Mo vacancy near the amorphous HfO2/monolayer MoS2 interface, z = 3.1 Å into the ML MoS2 from interface 2, site with 6 S nearest neighbours / TASK (remark: one site in one model; the carrier is trapped on other atoms nearby; not converged with the cell's size; a broken-symmetry spin state; the same calculation in HSE06 missed its lab check) / U_eff = E(q+1) + E(q−1) − 2E(q) at q = +2: 0.43 eV / U_eff = E(q+1) + E(q−1) − 2E(q) at q = +1: -0.34 eV
monoclinic ZrO2 (space group P21/c), Si on Zr's site next to Ti on Zr's site, charge +1, spin 1/2, about C1 symmetry, nucleus: Zr with 7 O at 2.02 to 2.46 Å, 2.12 Å from the atom with the most spin / DFT-HSE06 (remark: a lower, rearranged state exists) / CQ(⁹¹Zr): 37.6 MHz / ηQ: 0.85 / spin-up minus spin-down electron count in the atom's Voronoi cell: -0.015 electrons / s-orbital spin population in the atom's PAW sphere: -0.002 electrons / Np↑ − Np↓ in the atom's PAW sphere: -0.001 electrons / d-projected spin magnetization within the atom's PAW sphere: -0.010 electrons
a 4-atom Sn cluster on monolayer 1T-PtSe2, lowest flat-lying form / r2SCAN+rVV10 / shortest Sn-Sn internuclear distance in the cluster: 2.90 Å / d_min to surface Se: 2.79 Å / Bader net charge on the supported cluster (positive = electron-deficient): 0.76 e / ms of the cluster (Hirshfeld, net): 0.3 μB / cluster adhesion energy referenced to the unrelaxed gas-phase cluster in its supported shape (positive means bound): 1.56 eV
CaF2 (space group Fm-3m), Na on Ca's site, net spin 1 μB at charge 0 and 0 μB at charge -1 / DFT-HSE06 (remark: from an extrapolated curve; such values missed their lab check) / lattice relaxation energy in charge state 0, starting from the relaxed structure of charge state -1: 2.42 eV / dimensionless Huang–Rhys coupling constant S for the defect relaxing in charge state 0 from its charge -1 geometry: 54
the aqueous equilibrium [Y(C2H4NO2)(H2O)6]²⁺ ⇌ [Y(C2H4NO2)(OH)(H2O)5]⁺ + H⁺, ligand, in any protonation state: glycinate / PBE0-D3(BJ)/SMD//B3LYP-D4 with no outer waters and a literature proton hydration energy (remark: the same calculation in ωB97M-V/SMD missed its lab check; the method's mean absolute error on like measurements is 4.1 log units) / acid dissociation constant (pKa) at 25 °C: 10.1
β-Si3N4(0001) with 6.0 NH2 and 6.0 NH per nm², band of the symmetric N-H stretch of NH2 bonded to Hf (3 modes per cell) at the reacting site after the step N-HfCl(NH2)2* + NH3 → N-Hf(NH2)3* + HCl (earlier: HfCl4 binds at N-H and loses Cl as HCl, then NH3 replaces the grafted group's Cl with NH2, releasing HCl (twice)), 1.5 nm² cell / rev-vdW-DF2 (remark: not checked against measurements; the product may have lower forms) / surface-normal component of the infrared intensity per cell: 0.3 km/mol
clean (001) face of HfO2 in the monoclinic phase, O atom (bonded to H and C, and to Hf of the surface; donating an H bond to O) of intact adsorbed iPrOH, adsorbed at a surface density of 0.95 × 10¹⁴ per cm² / r2SCAN on r2SCAN+rVV10 geometries (remark: the surface is metastable, as it has a lower form; at best metastable, as a reacted form is lower; a bond of the surface opens) / net Bader charge of the oxygen atom in the ground state: -1.30 e / O Bader charge (core-hole state, incl. hole charge): -0.79 e / extra electrons in the adsorbate's Bader volumes with the core hole relative to the ground state (overestimate of charge transfer): 0.22
vacant O site near the boundary between non-crystalline Al2O3 and non-crystalline SiO2, distance from interface 1 into the amorphous Al2O3: 2.6 Å / HISS (remark: one site in one model; includes a wider rearrangement of the stack; a lower structure may be missing; the same calculation in HSE06 missed its lab check) / Fermi level above the amorphous Al2O3 VBM at which charge states +2 and 0 have equal formation energy: 4.81 eV
ordered Hf0.5Zr0.5O2 (space group Pc), zinc incorporated on the hafnium sublattice (ZnHf), polar orthorhombic phase, Hf and Zr in alternate (001) planes, charge -1, spin 1/2, about C1 symmetry, nucleus: Hf with 7 O at 2.02 to 2.26 Å, 2.26 Å from the atom with the most spin / PBEsol on HSE06 geometries (remark: this charge is never the stable one; the isotropic part lacks core polarization) / ¹⁷⁷Hf Fermi contact hyperfine interaction: -11.4 MHz / axial part (A∥ − A_iso)/2 of the ¹⁷⁷Hf hyperfine tensor: -0.19 MHz
α-cristobalite SiO2(101) with a single-silanol density of 4.9 nm⁻², band of the C-H stretch of CH bonded to two C and Ru (5 modes per cell) at the reacting site before the step O-Ru(C5H5)* + H2O + H2O → O-Ru(OH)* + CpH + H2O (earlier: RuCp2 binds at O-H and loses Cp as CpH), cell area 1.6 nm² / r2SCAN+rVV10 (remark: such values missed their lab check in r2SCAN+rVV10) / lower end of the band's harmonic frequency range: 3195 1/cm / harmonic wave number of the uppermost mode in the band: 3223 1/cm
Ta-site B in amorphous Ta4N, site-averaged / RPBE on r2SCAN geometries (remark: not checked against measurements; a learned potential made the glass; sites were chosen for an easy hop of the host's atom) / Em into a neighbouring V_Ta: 1.06 eV
C (space group Fd-3m), Be on C's site next to a vacancy of C, charge -3, spin 1/2, about Cs symmetry, nucleus: C with 3 C at 1.49 to 1.52 Å, 2.68 Å from the atom with the most spin / PBEsol on HSE06 geometries (remark: not a gapped ground state in this method) / isotropic ¹³C hyperfine coupling constant: 25.3 MHz / ¹³C anisotropic hyperfine parameter b (A∥ = a + 2b): -3.08 MHz / spin-up minus spin-down electron count in the atom's Voronoi cell: 0.057 electrons